crystal; space group; case; method; CBM depth below vacuum [eV]
scandium oxychloride; Pmmn; two-dimensional structure, 1-layer-thick film; rVV10; 4.18